Compound  Functional  Remark  Result  experimental value
Fm-3m BaTe(100) on I-43d Bi4Si3O12(100)  r2SCAN+rVV10 with HSE06 band edges  -  valence band step from Bi<sub>4</sub>Si<sub>3</sub>O<sub>12</sub> to BaTe 2.43 eV  -
GaAs(110) [F-43m] on AlAs(110) [F-43m]  r2SCAN+rVV10 with HSE06 band edges  -  valence band step from AlAs to GaAs 0.65 eV  the interface of GaAs with AlAs: valence band offset = 0.45 eV (in size)
RbO(001) [Immm] on K<sub>2</sub>PdCl<sub>4</sub>(201) [P4/mmm]  r2SCAN+rVV10 with HSE06 band edges  -  valence band step from K<sub>2</sub>PdCl<sub>4</sub> to RbO 1.72 eV; conduction band step from K<sub>2</sub>PdCl<sub>4</sub> to RbO 2.17 eV  -
AgInTe<sub>2</sub>(110) [I-42d] on Ho<sub>2</sub>O<sub>2</sub>Se(01-11) [P-3m1]  r2SCAN+rVV10 with HSE06 band edges  4f levels left out  valence band step from Ho<sub>2</sub>O<sub>2</sub>Se to AgInTe<sub>2</sub> 0.89 eV; conduction band step from Ho<sub>2</sub>O<sub>2</sub>Se to AgInTe<sub>2</sub> -1.28 eV  -
Ga<sub>2</sub>O<sub>3</sub>(01-12) [R-3c] on BaSb<sub>2</sub>O<sub>6</sub>(10-11) [P-31m]  r2SCAN+rVV10 with HSE06 band edges  -  valence band step from BaSb<sub>2</sub>O<sub>6</sub> to Ga<sub>2</sub>O<sub>3</sub> 0.32 eV; conduction band step from BaSb<sub>2</sub>O<sub>6</sub> to Ga<sub>2</sub>O<sub>3</sub> 0.09 eV  -
Pbam Ca2SnO4(010) on I-42d AgAlTe2(103)  r2SCAN+rVV10 with HSE06 band edges  -  valence band step from AgAlTe<sub>2</sub> to Ca<sub>2</sub>SnO<sub>4</sub> -2.65 eV; conduction band step from AgAlTe<sub>2</sub> to Ca<sub>2</sub>SnO<sub>4</sub> -0.13 eV  -
AgGaSe<sub>2</sub>(101) [I-42d] on CdSiAs<sub>2</sub>(101) [I-42d], fit 2  r2SCAN+rVV10 with dielectric-dependent hybrid r2SCAN band edges  this method missed its lab check  valence band step from CdSiAs<sub>2</sub> to AgGaSe<sub>2</sub> -0.89 eV; conduction band step from CdSiAs<sub>2</sub> to AgGaSe<sub>2</sub> -0.83 eV  -
Ba<sub>2</sub>NF(10-14) [R-3m] on ScF<sub>3</sub>(100) [Pm-3m]  r2SCAN+rVV10 with HSE06 band edges  -  valence band step from ScF<sub>3</sub> to Ba<sub>2</sub>NF 5.52 eV; conduction band step from ScF<sub>3</sub> to Ba<sub>2</sub>NF -1.43 eV  -
HfO<sub>2</sub>(111) [P2<sub>1</sub>/c] on YCuS<sub>2</sub>(100) [Pnma]  r2SCAN+rVV10 with HSE06 band edges  -  valence band step from YCuS<sub>2</sub> to HfO<sub>2</sub> -2.52 eV; conduction band step from YCuS<sub>2</sub> to HfO<sub>2</sub> 0.50 eV  -
P63mc ZnO(11-20) on P-4m2 AlGaAs2(112) [zincblende (110)]  r2SCAN+rVV10 with HSE06 band edges  -  valence band step from AlGaAs<sub>2</sub> to ZnO -1.41 eV; conduction band step from AlGaAs<sub>2</sub> to ZnO -0.64 eV  -
YScO<sub>3</sub>(001) [Pnma] on ZnGeAs<sub>2</sub>(110) [I-42d]  r2SCAN+rVV10 with HSE06 band edges  -  valence band step from ZnGeAs<sub>2</sub> to YScO<sub>3</sub> -2.60 eV; conduction band step from ZnGeAs<sub>2</sub> to YScO<sub>3</sub> 2.69 eV  -
Ge(110) [Fd-3m] on MgSiAs<sub>2</sub>(110) [I-42d], fit 3  r2SCAN+rVV10 with HSE06 band edges  this method missed its lab check  valence band step from MgSiAs<sub>2</sub> to Ge 1.11 eV; conduction band step from MgSiAs<sub>2</sub> to Ge 0.03 eV  -